Simulation summary

crystal	space group	functional	remark	result	lab value
NdSn3Sb5	P3m1, No. 156	GGA-PBEsol	4f moments left out	magnetic moment per atom 0.00 μB per atom	-
Sc2Cu2In	P4/mbm, No. 127	r2SCAN meta-GGA	-	B_0 94 GPa	-
MgBe3O4	P-43m, No. 215	r2SCAN meta-GGA	-	enthalpy of formation -2.79 eV per atom	-
SiTeS	I2_12_12_1, No. 24	r2SCAN meta-GGA	-	mass density 3.62 g/cm^3; formation energy ΔE_cp relative to the most competing phases 49 meV per atom; atomization energy per atom 3.68 eV per atom	-
LaMoN3	R3c, No. 161	G0W0@r2SCAN	-	offset of the smallest direct gap above the band gap in G0W0 starting from r2SCAN 0.38 eV	-
CaCrF7	Imma, No. 74	r2SCAN+U	the magnetic order is undecided	magnetic moment per atom 0.11 μB per atom	-
NaFeRhO4	Pc, No. 7	r2SCAN+U	-	magnetic moment per atom 0.00 μB per atom	-
chalcopyrite BeSiN2	-	r2SCAN meta-GGA	-	mass density 3.25 g/cm^3; formation energy ΔE_cp relative to the most competing phases -141 meV per atom; atomization energy per atom 5.91 eV per atom	BeSiN2 (wurtzite, P63mc): density = 3.24 g/cm³ (X-ray density)
Na5Cu2Ni3O10	C2/m	r2SCAN+U	the magnetic order is undecided	magnetic moment per atom 0.00 μB per atom	-
LaOsSi	P4/nmm	r2SCAN+rVV10	-	magnetic moment per atom 0.00 μB per atom	-
ScAl(OH)6	R-3, No. 148	r2SCAN+rVV10	-	calculated E_g (direct) 5.78 eV	-
Cs2Li3CrTe4	P21/m	r2SCAN meta-GGA	-	maximum local magnetic moment 3.28 μ_B; magnetic polarization J 0.11 T; energy gain of the FM state over the most stable alternative spin configuration 0.0 meV per magnetic atom	-